Simulation summary

[PBEsol+DMFT] hexagonal Mn2Ge (space group P6_3/mmc), (0001) biaxial strain, ε = +0.5%: largest lasting moment of a d shell in the paramagnet = 3.281 μB, largest instantaneous moment of a d shell = 3.493 μB
[PBEsol+DMFT] cubic LiTaRuPb (space group F-43m): largest lasting moment of a d shell in the paramagnet = 0.000 μB, largest instantaneous moment of a d shell = 1.468 μB
[PBEsol+DMFT] trigonal RuOF (space group P3m1): largest lasting moment of a d shell in the paramagnet = 0.934 μB, largest instantaneous moment of a d shell = 1.373 μB
[PBEsol+DMFT] FeCo3B2 (space group Fmm2): largest lasting moment of a d shell in the paramagnet = 1.456 μB, largest instantaneous moment of a d shell = 2.156 μB, mass enhancement of the quasiparticles = 2.228
[PBEsol+DMFT] Ni3Ag (space group Pm-3m): largest lasting moment of a d shell in the paramagnet = 0.409 μB, largest instantaneous moment of a d shell = 1.020 μB, mass enhancement of the quasiparticles = 2.853
[PBEsol+DMFT] tetragonal Nb2Co (space group I4/mcm): largest lasting moment of a d shell in the paramagnet = 0.102 μB, largest instantaneous moment of a d shell = 1.746 μB, mass enhancement of the quasiparticles = 1.171
[PBEsol+DMFT] cubic PdSn2 (space group Fm-3m), under uniaxial strain of +3% in the [001] direction, other dimensions fixed: largest lasting moment of a d shell in the paramagnet = 0.023 μB, largest instantaneous moment of a d shell = 0.709 μB, mass enhancement of the quasiparticles = 1.007
[PBEsol+DMFT] monoclinic Sn2MnTe4 (space group C2/m): largest lasting moment of a d shell in the paramagnet = 3.994 μB, largest instantaneous moment of a d shell = 4.083 μB
[PBEsol+DMFT] trigonal Ta2NbSi2C5 (space group P3m1): largest lasting moment of a d shell in the paramagnet = 0.033 μB, largest instantaneous moment of a d shell = 1.609 μB, mass enhancement of the quasiparticles = 1.012
[PBEsol+DMFT] trigonal Mo2N (space group P-31m), in the unit cell of Ta2N: largest lasting moment of a d shell in the paramagnet = 0.114 μB, largest instantaneous moment of a d shell = 1.782 μB, mass enhancement of the quasiparticles = 1.158
[PBEsol+DMFT] cubic ZrPtNi4 (space group F-43m), pressurized to 5 GPa: largest lasting moment of a d shell in the paramagnet = 0.154 μB, largest instantaneous moment of a d shell = 1.023 μB, mass enhancement of the quasiparticles = 1.540
[PBEsol+DMFT] rhombohedral TaWMoN3 (space group R3): largest lasting moment of a d shell in the paramagnet = 0.117 μB, largest instantaneous moment of a d shell = 1.684 μB, mass enhancement of the quasiparticles = 1.059
[PBEsol+DMFT] monoclinic Ca2HfVSb4 (space group P2/m): largest lasting moment of a d shell in the paramagnet = 2.100 μB, largest instantaneous moment of a d shell = 2.590 μB
[PBEsol+DMFT] half-Heusler ZrPdSn, (111) biaxial strain, ε = +1%: largest lasting moment of a d shell in the paramagnet = 0.000 μB, largest instantaneous moment of a d shell = 0.804 μB
[PBEsol+DMFT] Ni5Pb (space group Cmmm): largest lasting moment of a d shell in the paramagnet = 0.236 μB, largest instantaneous moment of a d shell = 1.018 μB, mass enhancement of the quasiparticles = 1.969
[PBEsol+DMFT] hexagonal Mo4B2SnGe (space group P-6m2): largest lasting moment of a d shell in the paramagnet = 0.084 μB, largest instantaneous moment of a d shell = 1.744 μB, mass enhancement of the quasiparticles = 1.097
[PBEsol+DMFT] monoclinic Li2CoSnO4 (space group P2/m): largest lasting moment of a d shell in the paramagnet = 2.875 μB, largest instantaneous moment of a d shell = 2.897 μB
[PBEsol+DMFT] tetragonal IrNiPb4 (space group P4/mmm): largest lasting moment of a d shell in the paramagnet = 0.063 μB, largest instantaneous moment of a d shell = 0.962 μB, mass enhancement of the quasiparticles = 1.098
[PBEsol+DMFT] orthorhombic NbZr2CN2 (space group Imm2): largest lasting moment of a d shell in the paramagnet = 0.076 μB, largest instantaneous moment of a d shell = 1.634 μB, mass enhancement of the quasiparticles = 1.053
[PBEsol+DMFT] orthorhombic Rb2PdS2 (space group Immm), +0.5% [100] uniaxial strain: largest lasting moment of a d shell in the paramagnet = 0.014 μB, largest instantaneous moment of a d shell = 0.788 μB
[PBEsol+DMFT] epsilon-Fe, (11-20) biaxial strain, ε = -1.5%: largest lasting moment of a d shell in the paramagnet = 0.283 μB, largest instantaneous moment of a d shell = 1.832 μB, mass enhancement of the quasiparticles = 1.506
[PBEsol+DMFT] hexagonal Mn2CSb (space group P6_3/mmc), in the unit cell of Nb2CSb: largest lasting moment of a d shell in the paramagnet = 2.965 μB, largest instantaneous moment of a d shell = 3.298 μB
[PBEsol+DMFT] tetragonal Ni2AgAl3 (space group P4/mmm): largest lasting moment of a d shell in the paramagnet = 0.021 μB, largest instantaneous moment of a d shell = 0.923 μB, mass enhancement of the quasiparticles = 1.099
[PBEsol+DMFT] hexagonal V2Se3Te (space group P-6m2): largest lasting moment of a d shell in the paramagnet = 0.832 μB, largest instantaneous moment of a d shell = 2.043 μB, mass enhancement of the quasiparticles = 1.754
[PBEsol+DMFT] RuB2 (space group Pmmn): largest lasting moment of a d shell in the paramagnet = 0.000 μB, largest instantaneous moment of a d shell = 1.504 μB, mass enhancement of the quasiparticles = 1.074
[PBEsol+DMFT] orthorhombic TaRh2B4 (space group Immm): largest lasting moment of a d shell in the paramagnet = 0.022 μB, largest instantaneous moment of a d shell = 1.258 μB, mass enhancement of the quasiparticles = 1.053
[PBEsol+DMFT] A15 Nb3Rh: largest lasting moment of a d shell in the paramagnet = 0.113 μB, largest instantaneous moment of a d shell = 1.732 μB, mass enhancement of the quasiparticles = 1.125
[PBEsol+DMFT] orthorhombic NiSbO2 (space group C222_1), +2% [100] uniaxial strain: largest lasting moment of a d shell in the paramagnet = 0.920 μB, largest instantaneous moment of a d shell = 1.045 μB
[PBEsol+DMFT] orthorhombic ScMnNiRh (space group Pmmm): largest lasting moment of a d shell in the paramagnet = 3.757 μB, largest instantaneous moment of a d shell = 3.877 μB
[PBEsol+DMFT] MgYNiCu (space group F-43m): largest lasting moment of a d shell in the paramagnet = 0.093 μB, largest instantaneous moment of a d shell = 0.963 μB, mass enhancement of the quasiparticles = 1.139
[PBEsol+DMFT] triclinic NbS2F2 (space group P-1), pressurized to 2 GPa: largest lasting moment of a d shell in the paramagnet = 0.000 μB, largest instantaneous moment of a d shell = 1.462 μB
[PBEsol+DMFT] tetragonal TaPd (space group P4/mmm): largest lasting moment of a d shell in the paramagnet = 0.000 μB, largest instantaneous moment of a d shell = 0.825 μB, mass enhancement of the quasiparticles = 1.012